| Crystal | System | Method | Remark | Vertical ionization potential [eV] | Adiabatic ionisation energy [eV] |
|---|---|---|---|---|---|
| gaseous IrCp(CO)(PMe3) | name: carbonyl(cyclopentadienyl)(trimethylphosphine)iridium | r²SCAN-D4//ωB97X-D3(BJ) | not checked against measurements | 6.48 | 6.27 |